Simulation summary

Mg2ZnO3 (space group Cmc21) | DFT (r2SCAN) (remark: without LO-TO splitting) | highest optical phonon frequency at Γ: 561 cm-1
C₄H₆O₆Zn (space group P2₁/c) | r2SCAN+rVV10 (remark: without LO-TO splitting) | highest optical phonon frequency at Γ: 3208 cm-1
RbHSO4 (space group P21/c) | DFT (r2SCAN) (remark: without LO-TO splitting) | highest optical phonon frequency at Γ: 2990 cm-1
Cu2WO5 (space group C2/m) | DFT (r2SCAN) (remark: without LO-TO splitting) | highest optical phonon frequency at Γ: 969 cm-1
Sr2As6O11 (space group P1) | DFT (r2SCAN) (remark: without LO-TO splitting) | highest optical phonon frequency at Γ: 858 cm-1
barium zinc fluoride Ba₂ZnF₈ (space group C2/m) | DFT (r2SCAN) (remark: has imaginary modes; without LO-TO splitting) | highest optical phonon frequency at Γ: 554 cm-1
calcium silver gallium fluoride CaAgGaF₆ (space group P3̄1c) | DFT (r2SCAN) (remark: without LO-TO splitting) | highest optical phonon frequency at Γ: 521 cm-1
defect chalcopyrite Al₂Te₄Zn | r2SCAN+rVV10 (remark: without LO-TO splitting) | highest optical phonon frequency at Γ: 330 cm-1
strontium magnesium phosphide SrMg₂P₂ (space group P3̄m1) | DFT (r2SCAN) (remark: without LO-TO splitting) | highest optical phonon frequency at Γ: 312 cm-1
huntite-type Al₃B₄O₁₂Tm | DFT (r2SCAN) (remark: without LO-TO splitting) | highest optical phonon frequency at Γ: 1345 cm-1
Li₇O₆Sb (space group R3) | DFT (r2SCAN) (remark: without LO-TO splitting) | highest optical phonon frequency at Γ: 700 cm-1
zirconium niobium oxide ZrNbO₄ (space group P2₁/c) | DFT (r2SCAN) (remark: has imaginary modes; without LO-TO splitting) | highest optical phonon frequency at Γ: 711 cm-1
PbZrO3 (space group P21/c) | DFT (r2SCAN) (remark: without LO-TO splitting) | highest optical phonon frequency at Γ: 703 cm-1
Cu₂Se₂SnTe₂Zn (space group Fmm2) | r2SCAN+rVV10 (remark: without LO-TO splitting) | highest optical phonon frequency at Γ: 211 cm-1
CeOsSi (space group P4/nmm) | DFT (r2SCAN) (remark: without LO-TO splitting) | highest optical phonon frequency at Γ: 354 cm-1
francium vanadium chloride Fr₂VCl₆ (space group I4/mmm) | r2SCAN+U+rVV10 (remark: without LO-TO splitting) | highest optical phonon frequency at Γ: 328 cm-1